First-principles data

| crystal | symmetry | case | method | result |
|---|---|---|---|---|
| AgCuAl$_2$Se$_4$ | I-42m | - | r²SCAN | electron effective mass m* 0.16 m_0 |
| BaWO$_4$ | C2/c | P$_{\mathrm{O}}$, 1 of 16 replaced | GGA-PBEsol | substitution energy 6.05 eV |
| Hf$_5$N$_4$(101) | I4/m | 11.5 Å thick | HSE | work function φ 3.19 eV |
| ScHfAg | Pnma | (001) surface, 6.0 Å film | rMS-RPBEl | density of states N(E) averaged over approximately E$_F$ ± 0.2 eV 1.932 states/eV per atom |